Calculations on the sodium lithium fluoride NaLi₂F₃ in I4/mmm, no. 139 with DFT-PBEsol yield a me* of 0.64 m0.
With MACE-MPA-0 (machine-learned potential), we obtain for Cd₃SnSTe₃ in Pm, no. 6 (on the lattice of SnGe3STe3) a softest optical mode frequency at q = 0 (negative if unstable) of 24.85 cm-1.
With hybrid DFT (HSE06), we obtain for Ge₅S₄Te in C2/m, no. 12 a calculated energy gap of 0.37 eV.
Calculations on Nb2CSi in Pmn21 with hybrid DFT (HSE06) (remark: doubtful: it includes the strain energy of another functional's geometry) yield a formation energy per atom of -0.49 eV/atom.